Computed values

formula	space group	system	theory	remark	result
Rh2Si	Pnma	0.2 at% Rh above stoichiometry	PBEsol + dilute-defect thermodynamics	the same calculation in r2SCAN missed its lab check on diffusion in compounds; a lower path may exist	apparent activation energy of b-axis diffusion at 300 °C, Si vacancy mechanism, formation plus migration 3.58 eV; effective activation energy for diffusion along b via the Rh antisite-vacancy pair at 300 °C (formation + migration) 3.15 eV; effective diffusion activation energy parallel to b at 300 °C, divacancy mechanism, including formation and migration terms 3.76 eV
TiSi	Pnma	0.2 at% Ti above stoichiometry	r²SCAN + dilute-defect thermodynamics	this method missed its lab check on diffusion in compounds	total effective barrier to diffusion via V_Si in the a direction at 300 °C, formation and migration included 3.60 eV; total effective barrier to diffusion via V_Ti in the a direction at 300 °C, formation and migration included 7.46 eV; Q_2V,eff (∥ a, 300 °C), E_f,2V + E_m,2V 5.80 eV; total effective diffusion barrier (formation + migration) for Si_i along [100] at 300 °C 6.73 eV
LuSi	Cmcm	0.2 at.% excess Lu	r²SCAN + dilute-defect thermodynamics	this method missed its lab check on diffusion in compounds; a lower path may exist	total effective barrier to diffusion via V_Si in the a direction at 300 °C, formation and migration included 4.58 eV; Q_eff ∥ a (300 °C, Si antisite-vacancy pair, formation + migration) 11.61 eV; Q_2V,eff (∥ a, 300 °C), E_f,2V + E_m,2V 5.38 eV
ZrSi2	Cmcm	0.2 at.% excess Zr	r²SCAN + dilute-defect thermodynamics	this method missed its lab check on diffusion in compounds	apparent activation energy for diffusion parallel to c by the Si vacancy mechanism at 300 °C, formation and migration energies combined 0.37 eV; E_a = E_f + E_m for diffusion along [001] mediated by Zr antisite-vacancy pairs at 300 °C, effective value 2.03 eV; c-axis effective activation energy for diffusion mediated by Si interstitials at 300 °C, E_f + E_m 4.98 eV
LaSi2	I4_1/amd	0.2 at% Si above stoichiometry	r²SCAN + dilute-defect thermodynamics	this method missed its lab check on diffusion in compounds	in-plane (⟂ c) effective diffusion activation energy at 300 °C, Si vacancy mechanism, including formation and migration terms 1.73 eV; E_a = E_f + E_m for diffusion in the ab plane mediated by La antisite-vacancy pairs at 300 °C, effective value 8.72 eV
NiSi	Pnma	0.2 at% Si above stoichiometry	r²SCAN + dilute-defect thermodynamics	this method missed its lab check on diffusion in compounds	total effective barrier to diffusion via V_Si in the a direction at 300 °C, formation and migration included 4.13 eV; Q_2V,eff (∥ a, 300 °C), E_f,2V + E_m,2V 3.34 eV; total effective diffusion barrier (formation + migration) for Ni_i along [100] at 300 °C 4.60 eV; total effective diffusion barrier (formation + migration) for Si_i along [100] at 300 °C 3.38 eV